Computed values

[SevenNet-l3i5 (machine-learned potential)] Na2LaO6I in R-3, F substituting for O, 1 in 18: energy of substitution = -1.64 eV
[r²SCAN] Al4PtCo3 in P4/mmm, silicon substituting for aluminum, 1 out of 16: energy of substitution = 0.58 eV
[r²SCAN] ilmenite-type NbLiO3, iridium substituting for lithium, 1 out of 8: energy of substitution = 7.28 eV
[DFT-LDA] ZrIrGa5 in P4/mmm, Ge substituting for Ga (12-fold site), 1 in 20: energy of substitution = 0.49 eV
[SevenNet-0 (machine-learned potential)] AgBC4N4 in P-43m, platinum substituting for silver, 1 out of 4: energy of substitution = 0.03 eV
[r²SCAN] D022 Pd3Ta in I4/mmm, silver substituting for tantalum, 1 out of 9: energy of substitution = 1.56 eV
[HSE] rock-salt SnTe in Fm-3m, bismuth substituting for tellurium, 1 out of 16 (remark: doubtful: it includes the strain energy of another functional's geometry): energy of substitution = 1.10 eV
[r²SCAN+rVV10] ZrHf4S10 in P-3m1, tin substituting for hafnium (site 2 of 2), 1 out of 12: energy of substitution = 4.37 eV
[PET-MAD-S 1.6 (machine-learned potential)] Bi2O2Te in I4/mmm, Si substituting for Te, 1 in 5: energy of substitution = 2.84 eV
[GGA-PBEsol] GaRh2CaSi in I4mm, zinc substituting for silicon, 1 out of 5: energy of substitution = 1.82 eV
[HSE] Ga3Sc5N8 in P2/m, indium substituting for gallium (site 2 of 2), 1 out of 6: energy of substitution = 0.95 eV
[GGA-PBEsol] Al6P3AsSb2 in P3m1, silicon substituting for aluminum (site 4 of 6), 1 out of 18 (remark: doubtful): energy of substitution = 1.09 eV